| Compound | Space group | Case | Theory | Result |
|---|---|---|---|---|
| Dy3PbB | Pm-3m | - | Meep, on r²SCAN | wire-grid polarizer extinction ratio at 365 nm 41.5 dB; wire-grid polarizer transmittance at 365 nm 63 % |
| orthorhombic Cu6AlSi | No. 25 | - | DFT (PBEsol) | ρ(300 K) for 8 nm × 8 nm wire 11.9 micro-ohm cm |
| cubic Mg4HfN4 | No. 215 | - | DFT (r2SCAN) | interband spacing to the next-higher band at the electron band edge 0.40 eV; minimum splitting between the top two valence bands near the VBM 0.00 eV; mh* along the lightest direction 1.83 m0; highest hole effective mass in any crystal direction 1.83 m0; depth of the highest opposite-spin valence state below the valence band maximum 0.00 eV; splitting between the top two valence bands at the VBM 0.00 eV |
| Cs2MgHfO4 | I-4 | - | PBE0 | average volume per atom 20.4 Å³/atom |
| hexagonal TiAl2B6(0001) surface | No. 191 | - | DFT (r2SCAN) | E_surf 1.13 J/m² |
| ZnSb2 | P41212 | temperature: 300 | Boltzmann equation in r²SCAN+rVV10 | directionally averaged lattice thermal conductivity κL at 300 K from the r2SCAN phonon BTE 6.31 W/m-K; smallest principal value of the lattice thermal conductivity tensor at 300 K from the Boltzmann transport equation with r²SCAN 5.11 W/m-K; lattice thermal conductivity anisotropy ratio κ_max/κ_min at 300 K (BTE, r2SCAN) 1.35; average relative linewidth ⟨Γ/ω⟩ at 300 K from the r2SCAN phonon Boltzmann equation 0.85 %; fraction of the phonon thermal conductivity carried by interband tunneling at 300 K (r2SCAN BTE) 1.65 % |
| vaterite LuBO3 | No. 15 | - | DFT (r2SCAN) | E_form -3.33 eV per atom |
| tetragonal La2Cu2O5 | No. 84 | - | r²SCAN+U | max. atomic moment 0.60 μB; μ0M 0.00 T; magnetic energy difference ΔE = E_other − EFM (lowest-energy other order) -22 meV per magnetic atom |
| trigonal InSiAsO6 | No. 163 | - | hybrid DFT (HSE06) | E_form -1.92 eV per atom |
| monoclinic CsRbBi2 | No. 14 | - | DFT (r2SCAN) | magnetic moment 0.00 μ_B/atom |
| NaZn2InTe4 | I-42m | - | hybrid DFT (HSE06) | E_form -0.63 eV per atom |
| HgWS2 | P-3m1 | temperature: 300, doping: 20 | r²SCAN with spin-orbit coupling | n-type conductivity mass at 300 K and a doping level of 10²⁰ cm⁻³ 0.56 m0; peak thermoelectric power factor (PF) for electrons at 300 K with a constant relaxation time of 10 fs 58.5 μW/(cm K²); doping-optimised n-type power factor along the most favourable axis at 300 K for a 10 fs scattering time 80.3 μW/(cm K²); hole m*_cond at p = 10²⁰ cm⁻³ and 300 K 0.43 m0; p-type PF_max (300 K, τ = 10 fs) 19.2 μW/(cm K²); best-axis power factor S²σ at optimal hole doping at 300 K for a relaxation time of 10 fs 28.7 μW/(cm K²) |